DFT (PBEsol) gives the (100) surface of InScO3 (space group C2/m) (5.7 Å film) an avg. NN distance r$_{NN}$ of 2.046 Å, a slab thickness d between the centres of the outermost atoms of 4.175 Å and a minimum nearest-neighbour distance of 1.973 Å.
DFT (PBE) gives the (110) facet of TaTiC (space group Imma, No. 74) (thickness t = 4.3 Å) a vacuum work function of 4.1 eV.
DFT (r2SCAN) predicts that the point defect Bi$_{Te}$ (6-fold site) in Sn$_2$GeSeTe$_2$ (space group P3m1, No. 156) (Bi doping level: 12.5%) has a length of lattice vector a of 4.263 Å, a length of lattice vector c of 11.29 Å, a doped-site bond distance d$_{avg}$, averaged over the 6 nearest neighbours of 3.158 Å and a change in average atomic volume of -0.552 %.
DFT (PBE) predicts that Ni$_2$CoSi$_6$ (space group P$\bar{3}$m1, No. 164) has an electronic DOS in a window of about ±0.2 eV centered on the Fermi energy of 0.200 states/eV per atom.
vdW-DF predicts that MoTiC (space group P3m1, No. 156) has an electronic DOS in a window of about ±0.4 eV centered on the Fermi energy of 0.607 states/eV per atom.
When Ni (Fm-3m) is measured, the saturation moment per atom is 0.6 μB (fcc). DFT (PBE) gives nickel (space group Fm$\bar{3}$m, No. 225) a magnetic moment per atom of 0.6 Bohr magnetons per atom.
PBE0@PBE gives a sheet of Al2SeS (space group R3m) (2 layers) (remark: doubtful) a CBM depth below vacuum of 3.5 eV.
mBJ gives Ge$_3$SiO$_8$ (space group C2, No. 5) a theoretical width of the largest electronic gap close to E$_F$ of 6.407 eV and a theoretical HOMO-LUMO gap of 6.407 eV.
PBE+D3(BJ) predicts that MgNSe$_3$ (space group R$\bar{3}$, No. 148) has a length of lattice vector a of 5.974 Å, a length of lattice vector c of 19.15 Å, a crystal density of 4.634 g/cm3, an avg. NN distance r$_{NN}$ of 2.045 Å and an average interlayer spacing of 6.382 Å.
DFT (PBEsol) gives the point defect S$_{P}$ in Ga$_2$NP (space group R3m, No. 160) (1 of 7 replaced) an electronic DOS in a window of about ±0.4 eV centered on the Fermi energy of 0.085 states/eV per atom.
DFT (PBE) gives the (001) facet of TaSTe (space group F$\bar{4}$3m, No. 216) (thickness t = 5.3 Å) an avg. NN distance r$_{NN}$ of 2.540 Å, a slab thickness d between the centres of the outermost atoms of 3.886 Å and a minimum nearest-neighbour distance of 2.378 Å.
DFT (PBEsol) gives the point defect Pt$_{Ru}$ in marcasite-type ruthenium diantimonide (space group Pnnm, No. 58) (1 of 8 replaced) a theoretical HOMO-LUMO gap of 0.000 eV.
PBE+D3(BJ) predicts that a neutral As vacancy in GaInAsSb (space group P3m1) (36-atom cell) has a theoretical HOMO-LUMO gap of 0.000 eV.
PBE+D3(BJ) predicts that the (11-20) surface of CdZnO2 (space group R3m) (5.0 Å film) has a CBM depth below vacuum of 4.3 eV.
DFT (PBE) gives the neutral point defect Vac$_{Sc}$ (site 2 of 2) in Al$_2$Sc$_3$N$_5$ (space group R$\bar{3}$m, No. 166) (40 atoms/cell) (remark: doubtful: the moment doesn't fit the electron count, so bands are partly filled on this k-mesh) a total spin moment m$_s$ of the cell of 1.519 Bohr magnetons and a highest spin magnetic moment among all atomic sites of 0.209 Bohr magnetons.
DFT (PBE) gives the (110) facet of SnHfS$_4$ (space group Imma, No. 74) (thickness t = 5.2 Å) a surface energy of 0.3 J m⁻².